HISS run on GaAl4P2As3 (I-4m2), (100) surface, 5.9 Å film finished: electron affinity = 4.91 eV
HISS run on (10-11)-oriented Mn2SrF6 surface (P-31m), 10.5 Å thick film finished: electron affinity = 1.78 eV
r2SCAN run on (100)-oriented AuSrP surface (Immm), 4.3 Å thick film finished: electron affinity = 3.03 eV
r²SCAN+D3(BJ) run on W2Mo3S2Se8 (Cm), sheet, 1 layer finished: electron affinity = 3.93 eV
HSE06 run on TiO2, (001) film, about 7 Å thick finished: electron affinity = 3.52 eV
r²SCAN+SOC run on (010)-oriented InSc2N3 surface (Pmmn), 9.1 Å thick film finished: electron affinity = 2.59 eV
r²SCAN+D3(BJ)-ATM run on (010)-oriented wolframite-type MoMgO4 surface, 17.1 Å thick film finished: electron affinity = 4.09 eV
PBEsol run on (001)-oriented Cd4MgO5 surface (I4/m), 6.9 Å thick film finished: electron affinity = 4.58 eV